Q: What does HSE12 give for GdCaPTe (R3m, #160)?
A: The volume is 27.8 Å³ per atom.

Task: estimate the PET-OMAD-S (machine-learned potential) result for B₅PN₂Sb₂ (Imm2, #44).
Answer: formation energy 0.34 eV per atom

Q: What does PET-OMAD-S (machine-learned potential) give for ZrPt2In (Pm-3m)?
A: The formation energy is -0.78 eV per atom.

Q: What does HSE06+D3 give for C26H16Te2 (P21/c)?
A: The density is 1.963 g/cm³, the mean distance to the nearest neighbour is 1.199 Å, the lattice constant a is 7.256 Å, the lattice constant b is 9.653 Å, the lattice constant c is 14.19 Å and the β of the conventional cell is 96.31 °.

Q: What does LDA give for PbAl₈ (I4/mmm, #139)?
A: The formation energy is 0.11 eV per atom.

Task: estimate the r2SCAN+rVV10 result for Ca2RuPtO6 (C2/m).
Answer: net magnetic moment 0.20 μB per atom

Q: What does PBEsol give for AgCrZr₂ (P4/mmm, #123) (using the Zr₂MoAg cell parameters)?
A: The density of states within about 0.2 eV of the Fermi level is 1.088 states/eV per atom and the mean Fermi velocity is 2.872 10⁵ m/s.

Q: What does r2SCAN give for ZnRu₄Ni₂Hf (Amm2, #38) ((001) in-plane biaxial strain of -2.25%)?
A: The calculated band gap is 0.00 eV.

Task: estimate the r2SCAN+rVV10 result for SnTiBa₂O₆ (Fm3̄m, #225).
Answer: calculated band gap 3.45 eV

Q: What does PET-OMat-S (machine-learned potential) give for Ir₇Zr₄Ge₆ (Im3̄m, #229)?
A: The lowest optical phonon at the zone centre (negative if imaginary) is -34.08 cm⁻¹.

Task: estimate the vdW-DF2 result for ZnAgPtPd (I4/mmm, #139).
Answer: calculated band gap 0.00 eV

Q: What does LDA give for Pt₂Fe₃Rh₂Ir (Fmmm, #69)?
A: The net magnetic moment is 1.24 μB per atom.